{"formula": "one W atom on free-standing monolayer 1H-MoSe2 with a vacancy of one Mo and three of its Se neighbours (cut from the upper face)", "xc": "HSE06+rVV10 on r2SCAN+rVV10 geometries", "remark": "not checked against measurements; assumes that the spin changes freely; leaving the opening costs more", "barrier to pass through the sheet from where it lands (from above) [eV]": 1.98, "barrier to pass through the sheet from where it lands (from below) [eV]": 1.88}
{"formula": "one Mn atom on unsupported perfect graphene", "xc": "rev-vdW-DF2 on r2SCAN+rVV10 geometries", "remark": "not checked against measurements; assumes that the spin changes freely", "barrier to pass through the sheet from where it lands [eV]": 7.08}
{"formula": "one W atom adsorbed on 4% biaxially tensile-strained free-standing pristine monolayer 1H-MoS₂", "xc": "rev-vdW-DF2 on r2SCAN+rVV10 geometries", "remark": "not checked against measurements", "barrier to pass through the sheet from where it lands [eV]": 1.70}
{"formula": "one Mn atom on substrate-free monolayer 1H-WSe₂ with an isolated O_Se point defect in the top Se sublayer", "xc": "rev-vdW-DF2 on r2SCAN+rVV10 geometries", "remark": "not checked against measurements; assumes that the spin changes freely", "barrier to pass through the sheet from where it lands (from above) [eV]": 1.33, "barrier to pass through the sheet from where it lands (from below) [eV]": 0.71}
{"formula": "one Mo atom on free-standing monolayer GaSe with one Se vacancy in the upper face", "xc": "rev-vdW-DF2 on r2SCAN+rVV10 geometries", "remark": "not checked against measurements; the top is a crossing of two electronic states; a trap on the path costs more to leave; from below, a trap on the path costs more to leave; leaving the opening costs more; this method shows no barrier at that structure", "barrier to pass through the sheet from where it lands (from below) [eV]": -0.11}
{"formula": "single Hf atom on free-standing ML 1T-ZrS₂ with a top-bottom S vacancy pair at the shortest possible separation", "xc": "rev-vdW-DF2 on r2SCAN+rVV10 geometries", "remark": "not checked against measurements; the empty opening is metastable; assumes that the spin changes freely", "barrier to pass through the sheet from where it lands [eV]": 1.56}
{"formula": "Co adatom on free-standing bicrystalline graphene with a pentagon-heptagon tilt boundary, θ = 21.8°", "xc": "HSE06+rVV10 on r2SCAN+rVV10 geometries", "remark": "not checked against measurements; assumes that the spin changes freely", "barrier to pass through the sheet from where it lands [eV]": 4.82}
{"formula": "one Se atom on free-standing monolayer h-BN with a single B vacancy", "xc": "r2SCAN+rVV10", "remark": "r2SCAN+rVV10 missed the one such barrier measured; only between two bound sites, not for getting free; leaving the opening costs more", "barrier to pass through the sheet from where it lands [eV]": 3.42}
{"formula": "one Cs atom on free-standing monolayer h-BN with a single B vacancy", "xc": "rev-vdW-DF2 on r2SCAN+rVV10 geometries", "remark": "not checked against measurements", "barrier to pass through the sheet from where it lands [eV]": 7.62}
{"formula": "one Sb atom on free-standing monolayer InSe with one Se vacancy in the upper face", "xc": "r2SCAN+rVV10", "remark": "not checked against measurements; may not be converged", "barrier to pass through the sheet from where it lands (from above) [eV]": 3.24, "barrier to pass through the sheet from where it lands (from below) [eV]": 0.67}
{"formula": "one Mo atom on free-standing monolayer 1H-MoS2 with two S vacancies, one in each face and as close as they can be", "xc": "r2SCAN+rVV10", "remark": "not checked against measurements; assumes that the spin changes freely", "barrier to pass through the sheet from where it lands [eV]": 2.69}
{"formula": "single Bi atom on free-standing ML 1H-MoS₂ with one empty S column", "xc": "RPBE on r2SCAN+rVV10 geometries", "remark": "not checked against measurements", "barrier to pass through the sheet from where it lands [eV]": 4.92}
{"formula": "Nb on pristine free-standing 1L h-BN (single atom)", "xc": "r2SCAN+rVV10", "remark": "not checked against measurements; assumes that the spin changes freely", "barrier to pass through the sheet from where it lands [eV]": 4.97}
{"formula": "single V adatom on suspended graphene with a six-atom vacancy formed by removing one hexagonal ring", "xc": "r2SCAN+rVV10", "remark": "not checked against measurements; the atom falls into the opening, which then holds it; leaving the opening costs more", "barrier to pass through the sheet from where it lands [eV]": 0.00}
{"formula": "Zr on pristine free-standing 1L h-BN (single atom)", "xc": "HSE06+rVV10 on r2SCAN+rVV10 geometries", "remark": "not checked against measurements; assumes that the spin changes freely", "barrier to pass through the sheet from where it lands [eV]": 5.60}
{"formula": "Cd single atom on pristine 1T-phase HfSe₂ monolayer, free-standing", "xc": "HSE06+rVV10 on r2SCAN+rVV10 geometries", "remark": "not checked against measurements; may not be converged", "barrier to pass through the sheet from where it lands [eV]": 3.92}